Computed values

Q: What does ωB97M-V//ωB97X-D3(BJ) give for gaseous CoO2 (name: cobalt dioxide) (remark: a ground state's spin is unsure; spin-contaminated)?
A: The change in the anion's energy on relaxing from the neutral's geometry is -0.17 eV.

Task: estimate the r²SCAN result for polar orthorhombic (Pca21) HfO2 with Sr on 6.25% of the cation sites and compensating vacancies on 3.12% of the O sites, with the dopants filling adjacent cation planes in turn, normal to the polar phase's b axis (stress-free, Hf30Sr2O62 cell) (remark: not checked against measurements).
Answer: mean optical permittivity 4.59

Task: estimate the r²SCAN result for a Ga atom (bonded to 4 O; 3.33 Å from the defect) at an O vacancy holding one H (charge -1; as H on metal; the missing O was bonded to 1 Ga and 2 Zn; nearest metals Ga at 1.6 Å, Zn at 2.4 Å, Zn at 2.8 Å, Zn at 3.3 Å and Ga at 3.3 Å) in a-InGaZnO4 at a low density of 5.53 g/cm³ (remark: not checked against measurements; a learned potential made the glass; metals trap two of the electrons, and in HSE06 such forms are almost never as stable as charge +1; without the cell's charged background, about 0.2 eV higher per unit of positive charge; with the core hole its sign may differ).
Answer: initial-state Ga 1s binding-energy shift (relative to its element's mean in the defect-free film) 0.01 eV and initial-state Ga 1s binding-energy shift (relative to the same atom without the defect) -0.08 eV

Task: estimate the r²SCAN result for hydrogen interstitial defect in a-In-Ga-O, In/Ga = 1/2 (number of atoms: 180, sample index: 4, Fermi level: CBM, reference: ½H2) (remark: a learned potential made the glass; not checked against measurements; includes a lasting rearrangement of the glass).
Answer: formation energy at the most stable site (charge -1, as a hydroxyl beside two trapped electrons) 0.12 eV

Task: estimate the r2SCAN-D4//PBE0-D3(BJ) result for the gas-phase reaction [GaH2F]2 → 2 GaH2F (remark: not checked against measurements).
Answer: dissociation enthalpy at 298 K 167.9 kJ/mol

Task: estimate the rev-vdW-DF2 result for MeCp adsorbed on Sc/Si-terminated ScSi(010) (axes c < a < b).
Answer: shortest bond from adsorbate C to surface Sc 2.53 Å and longest C-C bond length within the adsorbate 1.50 Å

Task: estimate the transition-state theory on r2SCAN+rVV10 result for the reaction Si-CH3 + HF → Si-F + CH4 of one molecule with one Si-CH3 bond in OSG (SiCOH) with two methyl groups per three Si atoms (modeled as Si27C18O45H54) (one site picked for a low-lying product, d(Si–C) = 1.84 Å, attacked Si bound to 3 O + 1 C, leaving C to 3 H + 1 Si, ∠Si–C–X = 107°, 112°, 113°) (remark: not checked against measurements; the glass is a bond-switching model; may be several orders of magnitude too high; no tunnelling or back reaction).
Answer: log10 of the rate constant in s⁻¹ (once the molecule is beside the bond, 25 °C) -14.0 and log10 of the rate per bond in s⁻¹ (in equilibrium with the gas at 1 bar, 25 °C) -17.0

Q: What does optB88-vdW//rev-vdW-DF2 give for OH adsorbed on Ir(211) (A = 1.09 nm²)?
A: The mean formation energy per adsorbate (0.9 per nm², against H2O(g) and H2(g)) is -0.71 eV, the mean formation energy per adsorbate (3.7 per nm², against H2O(g) and H2(g)) is -0.55 eV, the mean formation energy per adsorbate (5.5 per nm², against H2O(g) and H2(g)) is -0.46 eV, the mean formation energy per adsorbate (12.8 per nm², against H2O(g) and H2(g)) is -0.25 eV, the mean formation energy per adsorbate (14.6 per nm², against H2O(g) and H2(g)) is -0.15 eV and the mean formation energy per adsorbate (16.4 per nm², against H2O(g) and H2(g)) is -0.06 eV.

Q: What does r²SCAN give for Mn dissolved in cubic TaC in Fm-3m, No. 225 (chemical potentials bounded by the elemental phases or spontaneous vacancy formation, competing compounds not considered) (remark: this method missed its lab check)?
A: The equilibrium activation energy of diffusion by C vacancies, from its most stable site (Ta-rich) is 5.78 eV and the equilibrium activation energy of diffusion by C vacancies, from its most stable site (C-rich) is 7.67 eV.

Q: What does r2SCAN+rVV10 give for the etch step (*Si)2SiCl2 + HF(g) → (*Si)SiCl2F + *SiH (HF breaking the Si-Si back bond; once the site has reacted with 1 Cl2) on Si(100)-(2×1), with one Cl on each dimer atom (1.18 nm² cell) (remark: includes the strain of a crowded layer)?
A: The zero-point correction to the activation barrier (from the adsorbed state) is -0.05 eV, the zero-point correction to the transition-state energy (relative to the separated reactants) is -0.01 eV, the zero-point correction to the adsorption energy before reaction is 0.04 eV and the zero-point correction to the reaction energy (from the separated reactants to the product) is 0.05 eV.

Q: What does rev-vdW-DF2//r2SCAN+rVV10 give for the reaction O-H* + AlMe3 → O-AlMe2* + CH4 (first ligand exchange) on hydroxylated monoclinic HfO2(001), with 7.6 bridging OH per nm² (simulation cell of area 1.06 nm²) (remark: not checked against measurements)?
A: The adsorption energy before reaction (negative if bound) is -1.53 eV, the reaction energy (from the separated reactants to the separated products) is -2.26 eV, the reaction energy (from the separated reactants to the separated products, at the best site found) is -3.03 eV, the reaction energy (from the separated reactants to the adsorbed products, before desorption) is -2.48 eV and the desorption energy of the gaseous product is 0.22 eV.

Q: What does ωB97M-V//PBE0-D3(BJ) in PySCF give for the gas-phase reaction Al(CH3CH(CH2)CH3)Br2 → Al(CH3)Br2 + CH3CHCH2 (remark: not checked against measurements)?
A: The reaction enthalpy at 298 K is 82.0 kJ/mol.

Task: estimate the HSE06+rVV10 on r2SCAN+rVV10 geometries result for one Mo atom on a free-standing trigonal-prismatic (1H) MoS2 monolayer missing two adjacent S atoms from its upper face (at its adsorption site for approach from above, sheet supercell of 79 atoms).
Answer: highest filled level relative to the vacuum (on the atom's side) -5.73 eV and lowest empty level relative to the vacuum (on the atom's side) -4.62 eV

Q: What does LDA give for polar orthorhombic (Pca21) HfO2 with Ce on 6.25% of the cation sites ((111) film at -3% biaxial strain, one quasi-random Hf30Ce2O64 cell, uniform polarization reversal with oxygen crossing the cation planes, through Pbcm) (remark: not checked against measurements)?
A: The switching barrier is 129.0 meV per formula unit, the energy of the reversed state relative to the start, with the dopants left in place is 9.3 meV per formula unit and the spontaneous polarization (half the charge switched along c) is 66.9 μC/cm².

Q: What does r²SCAN give for rock-salt AlN doped with 16.7 at.% Sc (cation basis) (unstressed, disorder represented by a single Al40Sc8N48 quasirandom cell)?
A: The lattice constant a is 4.132 Å.

Task: estimate the harmonic transition-state theory on rev-vdW-DF2 result for SiH2Br2(ads) → SiHBr2(ads) + H(ads) on the Mo(111) surface (remark: this method missed its lab check on barriers; it probably has a faster way to split; the saddle is mainly another motion than the bond's breaking; further bonds break past the saddle).
Answer: log10 of the forward rate constant in s⁻¹ (200 °C) 12.6, log10 of the forward rate constant in s⁻¹ (300 °C) 12.7, log10 of the forward rate constant in s⁻¹ (400 °C) 12.7, log10 of the backward rate constant in s⁻¹ (300 °C, per site at unit coverages) -7.3 and log10 of the reaction probability per collision from the gas (300 °C) 0.0

Task: estimate the GGA-PBEsol result for the band of the bend of OH bonded to two Zr (the higher in wavenumber of 2 such; 2 modes per cell) at the reacting site after the step O-H* + HfCl4 → O-HfCl3* + HCl on hydroxylated (-111) surface of monoclinic ZrO2 with 4.5 bridging OH groups per nm² (simulation cell of 1.3 nm²) (remark: not checked against measurements; the product may have lower forms).
Answer: infrared intensity (per cell, field normal to the surface) 3.0 km/mol

Task: estimate the HISS result for interstitial F in amorphous In-Ga-Zn oxide (In:Ga:Zn = 3:1:1) (at a site where it rests at charge -1 as a fluoride ion, with F bonded to In at 2.15 Å, In at 2.27 Å, In at 2.38 Å, Fermi level at the conduction band minimum, against ½F2) (remark: a learned potential made the glass; not checked against measurements; one site in one model; includes a lasting rearrangement of the glass).
Answer: formation energy (charge -1) -3.42 eV

Q: What does rev-vdW-DF2 give for the elementary step CH3C(CH)OH* + O* → CH3C(C)OH* + OH* on Ru(0001)?
A: The C-H distance in the transition state (breaking bond) is 1.47 Å, the H-O distance in the transition state (forming bond) is 1.31 Å, the magnitude of the transition state's imaginary frequency (rigid slab) is 1491 cm-1, the net Bader charge on the adsorbate in the transition state is -0.94 e and the zero-point correction to the forward barrier is -0.13 eV.

Task: estimate the GGA-PBEsol result for the band of the bend of SiH bonded to three N (the lower in wavenumber of 2 such; 15 modes per cell) on β-Si3N4(0001) with 6.0 Si-H and 6.0 NH per nm² (simulation cell of 1.5 nm²) (remark: such values missed their lab check in r2SCAN+rVV10).
Answer: harmonic wavenumber (intensity-weighted mean) 809 cm-1

Q: What does r2SCAN-D4//ωB97X-D3(BJ) give for the gas-phase ion-pair formation e⁻ + Si2Me6 → SiMe3⁺ + SiMe3⁻ + e⁻ (remark: not checked against measurements)?
A: The thermochemical threshold energy at 0 K is 8.74 eV.

Q: What does r2SCAN+rVV10 give for wurtzite-structure ZnO with 50% of its cation sites occupied by Mg ((0001) film, biaxial strain ε = -3%, one quasi-random cation arrangement in a Zn24Mg24O48 cell)?
A: The mean Bader charge of Zn is 1.27 e, the mean Bader charge of Mg is 1.73 e and the mean Bader charge of O is -1.50 e.

Q: What does PBEsol ΔSCF on r2SCAN+rVV10 geometries give for a surface W atom (bonded to 10 W, and to P of the adsorbate; level with the adsorbate-free surface's top heavy atom; one of 2 alike) beside reacted PH3 (split into HP (on W) and 2 × H (on W)) on bare W(110) slab (adsorbate coverage of 0.88 per nm²) (remark: its lab check passed, but had no case like this; other products may be lower)?
A: The core-level W 4f7/2 binding energy (from the Fermi level, calibrated to one measured line) is 31.15 eV and the core-level W 4f7/2 binding-energy shift (relative to the substrate's own line) is -0.24 eV.

Q: What does RPBE on r2SCAN geometries give for an Mo atom dissolved interstitially in amorphous Ni60Nb40 (relaxed from the largest voids, site-averaged) (remark: not checked against measurements; a learned potential made the glass)?
A: The solution energy (against bulk Mo) is 0.77 eV.